* W2S3Te (P3m1), neutral S-site vacancy (site 3 of 3), cell size N_atoms = 24: PBE+D3(BJ) average outward displacement of the defect's nearest neighbors -0.036 Å, largest displacement magnitude among host-lattice atoms 0.038 Å
* GaSe (P-6m2), neutral Ga vacancy (site 2 of 2), 32-atom cell: PBE+D3(BJ) average outward displacement of the defect's nearest neighbors -0.589 Å, largest displacement magnitude among host-lattice atoms 1.183 Å
* Al2CuRu (Amm2), neutral Ru-site vacancy (next to 8 Al, 1 Cu and 5 Ru), cell size N_atoms = 24: GGA-PBEsol average outward displacement of the defect's nearest neighbors -0.014 Å, largest displacement magnitude among host-lattice atoms 0.066 Å
* TlI (I4/mmm), neutral Tl vacancy, under +1% of biaxial strain in the (001) plane, 32-atom cell: GGA-PBE average outward displacement of the defect's nearest neighbors 0.076 Å, largest displacement magnitude among host-lattice atoms 0.100 Å
* Ga7Pd3 (Im-3m), neutral Ga-on-Pd antisite, cell size N_atoms = 40: r²SCAN average outward displacement of the defect's nearest neighbors 0.095 Å, largest displacement magnitude among host-lattice atoms 0.188 Å
* SnSi2 (P3m1), neutral Sn vacancy (site 2 of 2), 24-atom cell: GGA-PBEsol average outward displacement of the defect's nearest neighbors -0.790 Å, largest displacement magnitude among host-lattice atoms 2.664 Å
* Ni7Sn4 (P-6m2), neutral Ni-on-Sn antisite (11-fold site), 33-atom cell: GGA-PBE average outward displacement of the defect's nearest neighbors -0.093 Å, largest displacement magnitude among host-lattice atoms 0.134 Å
* PtNi3Si4 (Pm), neutral Pt-on-Ni antisite (site 3 of 3), cell size N_atoms = 32: r²SCAN average outward displacement of the defect's nearest neighbors 0.067 Å, largest displacement magnitude among host-lattice atoms 0.136 Å
* NbLiSO (Pmm2), neutral S-site vacancy, cell size N_atoms = 32: GGA-PBE average outward displacement of the defect's nearest neighbors -0.353 Å, largest displacement magnitude among host-lattice atoms 1.305 Å
* ZnCdMg6O8 (P4/mmm), neutral Cd-on-Mg antisite (site 2 of 3), cell size N_atoms = 32: GGA-PBE average outward displacement of the defect's nearest neighbors 0.119 Å, largest displacement magnitude among host-lattice atoms 0.143 Å
* C49-TiSi2, neutral Ti-site vacancy, cell size N_atoms = 30: r²SCAN average outward displacement of the defect's nearest neighbors -0.091 Å, largest displacement magnitude among host-lattice atoms 0.162 Å
* LaOs4As12 (Im-3), neutral Os-on-As antisite, 34-atom cell: r²SCAN average outward displacement of the defect's nearest neighbors -0.105 Å, largest displacement magnitude among host-lattice atoms 0.153 Å